First-principles data

Sc2BiSe (R3m), (11-20) surface, 7.8 Å film by PBEsol => surface energy 0.93 J/m²
orthorhombic silver aluminum disulfide (AgAlS2) (Pna2_1), (010) surface, 15.7 Å thick film by r2SCAN => surface energy 0.53 J/m²
tetragonal CdSeTe2Zn2 (100) surface (I-4m2), 10.7 Å thick film by PBEsol+D3 => surface energy 0.49 J/m²
orthorhombic Cs2NiPt2Se4 (110) surface (Fmmm), 5.7 Å thick film by PBEsol => surface energy 0.74 J/m²
Ca3Mg2Ga (Cmmm), (010) surface, 16.1 Å film by r2SCAN => surface energy 0.65 J/m²
trigonal Ge3SeTe2 (11-20) surface (P3m1), 4.1 Å thick film by r2SCAN => surface energy 0.21 J/m²
monoclinic dysprosium orthoniobate (DyNbO4) (C2/c), (010) surface, 10.9 Å thick film by MACE-MPA-0+D3(BJ) (machine-learned potential) => surface energy 1.44 J/m²
orthorhombic BaIn5Ir2 (100) surface (Immm), 6.5 Å thick film by HSE06 (remark: doubtful: it includes the strain energy of another functional's geometry) => surface energy 0.90 J/m²
cubic AsNaSr (110) surface (F-43m), 15.1 Å thick film by PBEsol => surface energy 0.56 J/m²
tetragonal La3N6V2 (101) surface (I4/mmm), 11.4 Å thick film by PET-MAD-S 1.6 (machine-learned potential) => surface energy 1.23 J/m²
orthorhombic CuS2Y (001) surface (P2_12_12_1), 12.4 Å thick film by LDA (remark: doubtful: it includes the strain energy of another functional's geometry) => surface energy 0.84 J/m²
tetragonal Co4RuZr5 (110) surface (P4/mmm), 9.0 Å thick film by HSE06 (remark: doubtful: it includes the strain energy of another functional's geometry) => surface energy 2.17 J/m²
tetragonal AuSrZn3 (100) surface (I4mm), 4.3 Å thick film by HISS (remark: doubtful: it includes the strain energy of another functional's geometry) => surface energy 0.81 J/m²
tetragonal AsNb4Ni (101) surface (P4/mcc), 7.8 Å thick film by HSE06 (remark: doubtful: it includes the strain energy of another functional's geometry) => surface energy 2.21 J/m²
Y3Si (Pnma), (010) surface, 4.5 Å film by r2SCAN+SOC (remark: doubtful: it includes the strain energy of another functional's geometry) => surface energy 1.20 J/m²
tetragonal BaPt2Zn4 (100) surface (P4_2/mnm), 11.8 Å thick film by PBEsol => surface energy 1.27 J/m²
monoclinic AsNb2Ni (010) surface (P2_1/m), 5.4 Å thick film by r2SCAN => surface energy 2.31 J/m²
orthorhombic N2OTaY (110) surface (Pmc2_1), 9.4 Å thick film by HSE06 => surface energy 1.40 J/m²
double perovskite InO6ReSr2 (010) surface, 11.5 Å thick film by BLYP (remark: doubtful: it includes the strain energy of another functional's geometry) => surface energy 0.98 J/m²
HfCuZn (P-6m2), (11-20) surface, 6.4 Å film by MACE-MPA-0 (machine-learned potential) => surface energy 1.55 J/m²
tetragonal Ir4Sc3Ti (110) surface (P4/mmm), 10.9 Å thick film by r2SCAN => surface energy 2.01 J/m²
Pd8As2P (C2/m), (100) surface, 20.2 Å film by PET-MAD-S 1.6 (machine-learned potential) => surface energy 1.14 J/m²
hexagonal CoIr (11-20) surface (P-6m2), 7.9 Å thick film by HSE06 (remark: doubtful: it includes the strain energy of another functional's geometry) => surface energy 1.95 J/m²
tetragonal CoRuSc4 (100) surface (I422), 12.5 Å thick film by r2SCAN+rVV10 => surface energy 1.41 J/m²